compound, space group, theory, mean atomic volume [Å^3/atom]
calcium vanadium hydride (CaVH4), "P4/mmm, No. 123", DFT-r2SCAN, 9.2